* ZrGeTe₄ (Cmc2₁): HSE06+SOC Seebeck coefficient along a at zero doping and T = 300 K -225 μV K⁻¹, Seebeck coefficient along a at zero doping and T = 600 K -171 μV K⁻¹, Seebeck coefficient along a at zero doping and T = 900 K -92 μV K⁻¹, undoped b-axis Seebeck coefficient at 300 K -224 μV K⁻¹, undoped b-axis Seebeck coefficient at 600 K -99 μV K⁻¹, undoped b-axis Seebeck coefficient at 900 K -58 μV K⁻¹
* Sr₃Al₂P₄ (C2/c), at a temperature of 300 K: r²SCAN frequency ω at which the normalized cumulative κL reaches 50% 42 cm⁻¹, frequency ω at which the normalized cumulative κL reaches 90% 118 cm⁻¹
* MgAs₄ (P4₁2₁2), at a temperature of 300 K: r²SCAN median phonon MFP for thermal transport 43 nm, κ-weighted median phonon speed 2.1 km/s, τ_median of heat-conducting phonons 21 ps
* cubic BAs (F-43m), holes: r2SCAN+SOC (S²σ/τ)_max at T = 300 K subject to abs(S) ≥ 100 μV/K 7.4 ×10¹⁰ W/(m K² s), (S²σ/τ)_max at T = 600 K subject to abs(S) ≥ 100 μV/K 30 ×10¹⁰ W/(m K² s)
* BaAl₄O₇ (C2/c), mobile electrons: r2SCAN+SOC 600 K Seebeck coefficient when doped to 1e+18 carriers per cubic centimeter -476 μV K⁻¹, 600 K Seebeck coefficient when doped to 1e+19 carriers per cubic centimeter -281 μV K⁻¹, 600 K Seebeck coefficient when doped to 1e+20 carriers per cubic centimeter -112 μV K⁻¹
* LaZnSn (P6₃/mmc), holes in the valence band: r2SCAN+SOC (remark: The undoped crystal's own electrons and holes change the coefficient by 10 μV/K or more up to 10²⁰ per cm³ at 300 K, up to 10²¹ at 600 K and up to 10²¹ at 900 K, and the second set's often at heavier doping and lower temperature too. Those values, of which some even have their sign reversed, hang on the overlap, and on giving electrons and holes the same relaxation time. r2SCAN can close a real gap. HSE06 gives these bands no gap) 600 K Seebeck coefficient when doped to 1e+18 carriers per cubic centimeter -38 μV K⁻¹, 600 K Seebeck coefficient when doped to 1e+19 carriers per cubic centimeter -38 μV K⁻¹, 600 K Seebeck coefficient when doped to 1e+20 carriers per cubic centimeter -36 μV K⁻¹, 600 K Seebeck coefficient when doped to 1e+21 carriers per cubic centimeter 14 μV K⁻¹
* Li4NH (I41/a): r²SCAN per-axis rms displacement of Li atoms from equilibrium at 0 K 0.088 Å, per-axis rms displacement of N atoms from equilibrium at 0 K 0.061 Å, per-axis rms displacement of H atoms from equilibrium at 0 K 0.151 Å
* Ba₂CuScO₄ (P4/mmm): r²SCAN mean onsite force constant of the barium atoms 98 N/m, mean onsite force constant of the copper atoms 215 N/m, mean onsite force constant of the scandium atoms 258 N/m, mean onsite force constant of the oxygen atoms 155 N/m
* ordered WSe₀.₅S₁.₅ (P6̄m2): r2SCAN+rVV10 W-projected mean phonon frequency 174 cm⁻¹, Se-projected mean phonon frequency 209 cm⁻¹, S-projected mean phonon frequency 334 cm⁻¹
* BaAg₂SiSe₂S₂ (C2): r2SCAN and r2SCAN+rVV10 (remark: signs depend on the cell's orientation) ionic contribution to the electro-optic coefficient r32 -2.06 pm/V, ionic contribution to the electro-optic coefficient r43 -2.00 pm/V, ionic contribution to the electro-optic coefficient r12 1.55 pm/V, ionic contribution to the electro-optic coefficient r61 1.38 pm/V, ionic contribution to the electro-optic coefficient r22 -0.09 pm/V, ionic contribution to the electro-optic coefficient r63 -0.63 pm/V
* InP₄N₇ (Pmn2₁): r²SCAN highest infrared-active longitudinal optical mode frequency 1358 cm⁻¹
* LuNi₂O₄ (Fd3̄m): r2SCAN+U (remark: has imaginary modes; may be too low, without LO-TO splitting) largest phonon frequency in the Brillouin zone 686 cm⁻¹